Q: What does DFT (r2SCAN) give for LuNbO4 (C2/m) (at 600 K)?
A: The lattice thermal conductivity along the a axis is 1.6 W m-1 K-1, the LTC along the b-axis is 4.7 W m-1 K-1 and the c-axis lattice thermal conductivity is 1.8 W m-1 K-1.

Task: estimate the r2SCAN with HSE06 band edges result for the point defect K_Ga in gallium mononitride (GaN) (Δμ at the growth limit of lowest defect ΔHf).
Answer: energy of formation for net charge +1 with the electron chemical potential at the VBM 5.90 eV, energy of formation for net charge 0 with the electron chemical potential at the VBM 6.75 eV, energy of formation for net charge -1 with the electron chemical potential at the VBM 7.90 eV and energy of formation for net charge -2 with the electron chemical potential at the VBM 9.67 eV

Q: What does r2SCAN+rVV10 give for monoclinic AgMnInTe3 (Cm)?
A: The Ag RMS displacement per axis at 0 K is 0.055 Å, the Mn RMS displacement per axis at 0 K is 0.054 Å, the In RMS displacement per axis at 0 K is 0.045 Å and the Te RMS displacement per axis at 0 K is 0.044 Å.

Q: What does r2SCAN with HSE06 band edges give for W on Nb's site in CsNbB2O6 (Pmn21) (in the growth that favours it most)?
A: The energy of formation for net charge +1 with the electron chemical potential at the VBM is -3.25 eV, the energy of formation for net charge 0 with the electron chemical potential at the VBM is 0.86 eV and the energy of formation for net charge -1 with the electron chemical potential at the VBM is 5.27 eV.

Q: What does DFT (r2SCAN) give for VCoSi (P21/m)?
A: The centroid of the occupied V 3d PDOS (EF = 0) is -2.03 eV.

Q: What does r2SCAN+SOC give for tetragonal Ni4Pd5 (I4/mmm)?
A: The MAE per unit volume is 0.46 MJ/m³, the MCA energy is 0.085 meV per magnetic atom, the anisotropy field is 2.3 T, the magnetic hardness parameter √(K/(μ₀M_s²)) is 1.51 and the upper bound on (BH)_max is 50 kJ/m³.

Task: estimate the DFT (r2SCAN) result for tetragonal La6CuAg (I4/mmm).
Answer: net magnetization 0.00 μ_B/atom

Task: estimate the DFT (r2SCAN) result for Ca2Pd3AuSb4 (P-4m2).
Answer: magnitude of the Au quadrupole coupling constant 49.3 MHz and highest pure quadrupole resonance frequency of gold 24.6 MHz

Q: What does DFT (r2SCAN) give for rhombohedral PdAu2Zn2 (R-3m)?
A: The principal EFG component Vzz at the Au site is -0.83 ×10²¹ V/m² and the Au-site field-gradient asymmetry parameter is 0.01.

Task: estimate the DFT (r2SCAN) result for Dy2OS2 (P21/c).
Answer: polaron effective mass m*p (electron) 5.1 m0 and polaron-renormalised hole mass 1.6 m0

Task: estimate the DFT (r2SCAN) result for tetragonal Ti2MnNiPt2Ga2 (P-4m2).
Answer: Ti-site field-gradient asymmetry parameter 0.14 and Mn-site field-gradient asymmetry parameter 0.22

Q: What does DFT (r2SCAN) give for orthorhombic LaRhGe2 (Cmcm)?
A: The lowest plasmon excitation energy is 13.17 eV and the energy width ΔE of the hyperbolic window is 0.00 eV.

Q: What does r2SCAN+SOC give for LaZr2Fe9 (R-3m)?
A: The orbital moment of La for c-axis magnetisation is -0.008 μB, the orbital moment of Zr for c-axis magnetisation is -0.023 μB, the orbital magnetic moment of lanthanum with spins along the a axis is -0.013 μB and the orbital magnetic moment of zirconium with spins along the a axis is -0.022 μB.

Task: estimate the DFT (r2SCAN) result for orthorhombic RhPtGe2 (Pmc21).
Answer: Rh-site field-gradient asymmetry parameter 0.17, principal EFG component Vzz at the Pt site 10.6 ×10²¹ V/m² and Pt-site field-gradient asymmetry parameter 0.50

Task: estimate the DFT (r2SCAN) result for trigonal SrIrV2O8 (P-3m1).
Answer: principal EFG component Vzz at the Ir site 14.4 ×10²¹ V/m² and Ir-site field-gradient asymmetry parameter 0.89

Task: estimate the r2SCAN+SOC result for Ni2PtZn (I-4m2).
Answer: orbital moment of Pt for c-axis magnetisation 0.069 μB